First-principles data

RPBE predicts that Ru grain-boundary diffusion in the Σ = 11 (113)[1-10] symmetric tilt GB of FCC Ir (remark: the same calculation in r2SCAN missed its lab check) has an activation energy including any defect formation (along [1-10]) of 2.56 eV and an activation energy including any defect formation (along [33-2]) of 3.71 eV.

r²SCAN on HSE06 geometries gives Hf_La-V_La in A-lanthanum oxide (charge +1, spin 1/2, about C1 symmetry, nucleus: O with 1 O at 1.33 Å and 5 La at 2.75 to 2.95 Å, 1.33 Å from the atom with the most spin) (remark: a lower, rearranged state exists; the sign means little, as η is near 1) a quadrupole coupling eQVzz/h of ¹⁷O of -13.7 MHz.

DFT (r2SCAN) predicts that a Ga atom (bonded to 5 O; 3.30 Å from the defect) at an O vacancy (charge +2; the missing O was bonded to 2 In and 1 Ga; nearest metals Ga at 2.0 Å, In at 2.1 Å, In at 2.5 Å, In at 3.0 Å and In at 3.2 Å) in indium gallium oxide (amorphous, 1 In per 2 Ga) (remark: such values missed their lab check; a learned potential made the glass) has a quadrupole coupling C_Q of ⁷¹Ga of 16.0 MHz and a field-gradient asymmetry η of 0.54.

RPBE gives Cl substituting for Ti at the coincidence interface of C54 TiSi2(001) with N-terminated wurtzite AlN(000-1) (one solute atom per 0.79 nm², matched at 4:9 surface cells, rotated by 0.1°, AlN strained by 2.5% and 1.9%, with a the shortest axis and c the longest) (remark: the same calculation in r2SCAN missed its lab check; an idealized interface, with no sites tried inside the AlN; may depend strongly on the coverage; the conductor would break within itself first; the fracture surfaces are metastable) a Rice-Wang change in the work of separation per solute atom (negative if embrittling) (solute on the TiSi2 fracture surface) of -4.43 eV.

r²SCAN+rVV10 predicts that dicobalt hexacarbonyl tert-butylacetylene adsorbed on bare In0.5Ga0.5As(110) (molecular adsorption, coverage 0.51 nm⁻²) (remark: the alloy is an ordered stand-in) has a shortest bond from adsorbate O to surface In of 2.66 Å and a largest change in Co-C bond length on adsorption of -0.020 Å.

LAK on r²SCAN geometries predicts that a Zn atom (bonded to 4 O; 3.60 Å from the defect) at interstitial H (charge +1; as a hydroxyl; nearest metals Zn at 2.4 Å, Zn at 2.6 Å, Zn at 3.1 Å, Ga at 3.1 Å and Zn at 3.1 Å) in amorphous Ga-Zn oxide (Ga:Zn = 1:5) (remark: such values missed their lab check; a learned potential made the glass) has a quadrupole coupling C_Q of ⁶⁷Zn of 16.1 MHz.

harmonic transition-state theory on rev-vdW-DF2 predicts that the surface step Al(CH₃)₂Cl(ads) → Al(CH₃)Cl(ads) + CH₃(ads) on Al/Sc-terminated Al₃Sc(111) with a preadsorbed CH₃ coverage of 8.6 nm⁻² (A = 1.16 nm²) (remark: this method missed its lab check on clean surfaces' barriers; may be too fast, as any rise to the separated fragments isn't counted) has a log10 of the forward rate constant in s⁻¹ (200 °C) of -12.1, a log10 of the forward rate constant in s⁻¹ (300 °C) of -8.1, a log10 of the forward rate constant in s⁻¹ (400 °C) of -5.2 and a log10 of the reaction probability per collision from the gas (300 °C, if the layer doesn't block it) of -20.1.

LAK on r²SCAN geometries predicts that an O atom (bonded to 3 Ga; 2.55 Å from the defect) at an O vacancy holding one H (charge -1; as H on metal; the missing O was bonded to 3 Ga; nearest metals Ga at 1.5 Å, Ga at 1.8 Å, Ga at 2.2 Å, Ga at 3.3 Å and Ga at 3.4 Å) in amorphous Ga₂O₃ (remark: such values missed their lab check; a learned potential made the glass; metals trap two of the electrons) has a quadrupole coupling C_Q of ¹⁷O of 4.13 MHz.